Simulation summary

According to r2SCAN meta-GGA, Hg2Cu4Ge2Te7S [P1] has a mean distance from Te to its 4 nearest neighbours of 2.656 Å.
According to r2SCAN meta-GGA, Sc4SbTe4 [C2/m] has a mean distance from Te to its 4 nearest neighbours of 2.936 Å.
According to r2SCAN meta-GGA, Ag4Ga4TeSSe6 [P1] has a mean distance from Te to its 4 nearest neighbours of 2.749 Å.
According to r2SCAN meta-GGA, Hg6CdSeTe2S4 [Cm] has a mean distance from Te to its 4 nearest neighbours of 2.809 Å and a mean distance from S to its 4 nearest neighbours of 2.589 Å.
According to DFT (PBEsol), Zn3MgS2TeSe [Pm] has a mean distance from Te to its 4 nearest neighbours of 2.644 Å and a mean distance from Se to its 4 nearest neighbours of 2.479 Å.
At the HSE06 hybrid DFT level, Cu2SiTe3 [Cc] shows a mean distance from Te to its 4 nearest neighbours of 2.576 Å.
According to DFT (PBEsol), CdHgZn2Te4 [Pm] has a mean distance from Te to its 4 nearest neighbours of 2.726 Å.